Q: What does r²SCAN+U shifted to the HSE06 gap give for Co2(SO4)3 [Pbcn]?
A: The refractive index in the long-wavelength limit is 1.95, the electronic part of the relative permittivity (εel) is 3.81, the 589 nm refractive index is 2.18, the birefringence in the long-wavelength limit is 0.176, the birefringence Δn at 589 nm is 0.278 and the direct-transition absorption onset at α = 1 × 10⁴ cm⁻¹ is 2.62 eV.

Task: estimate the r²SCAN+rVV10 shifted to the HSE06 gap result for Sn₂SrRb₂S₄ [C2/m].
Answer: refractive index in the long-wavelength limit 2.54, electronic part of the relative permittivity (εel) 6.47, 589 nm refractive index 3.01, birefringence in the long-wavelength limit 0.533, birefringence Δn at 589 nm 1.884 and direct-transition absorption onset at α = 1 × 10⁴ cm⁻¹ 1.51 eV

Q: What does r²SCAN+U shifted to the HSE06 gap give for rubidium hexafluorouranate(IV) [Immm]?
A: The refractive index in the long-wavelength limit is 1.49, the electronic part of the relative permittivity (εel) is 2.21, the 589 nm refractive index is 1.50, the birefringence in the long-wavelength limit is 0.018, the birefringence Δn at 589 nm is 0.018 and the V-number is 76.
Experiment gives Rb2UF6 (phase not stated) a refractive index of 1.477 (middle principal value).

Q: What does r²SCAN+rVV10 shifted to the HSE06 gap give for erbium chloride [C2/m]?
A: The refractive index in the long-wavelength limit is 1.74, the electronic part of the relative permittivity (εel) is 3.01, the 589 nm refractive index is 1.76, the birefringence in the long-wavelength limit is 0.028, the birefringence Δn at 589 nm is 0.030 and the V-number is 40.

Q: What does r²SCAN+rVV10 shifted to the HSE06 gap give for C₁₁H₁₂O₅ [P1̄]?
A: The refractive index in the long-wavelength limit is 1.62, the electronic part of the relative permittivity (εel) is 2.63, the 589 nm refractive index is 1.64, the birefringence in the long-wavelength limit is 0.082, the birefringence Δn at 589 nm is 0.086 and the V-number is 63.

Task: estimate the r²SCAN shifted to the HSE06 gap result for TlHSeO₃ [P1̄].
Answer: refractive index in the long-wavelength limit 1.97, electronic part of the relative permittivity (εel) 3.87, 589 nm refractive index 2.02, birefringence in the long-wavelength limit 0.094, birefringence Δn at 589 nm 0.097 and V-number 25

Task: estimate the r²SCAN+rVV10 shifted to the HSE06 gap result for C4H8ClF2NO2 [P21/c].
Answer: refractive index in the long-wavelength limit 1.59, electronic part of the relative permittivity (εel) 2.53, 589 nm refractive index 1.60, birefringence in the long-wavelength limit 0.092, birefringence Δn at 589 nm 0.098 and V-number 63

Task: estimate the r²SCAN shifted to the HSE06 gap result for vaterite-type yttrium borate [C2/c].
Answer: refractive index in the long-wavelength limit 1.78, electronic part of the relative permittivity (εel) 3.17, 589 nm refractive index 1.80, birefringence in the long-wavelength limit 0.010, birefringence Δn at 589 nm 0.010 and V-number 66